formula  space group  functional  average distance d_avg from Cu to the 4 nearest atoms [angstrom]
Zn2CuAl2Te6  P1, triclinic  r2SCAN  2.572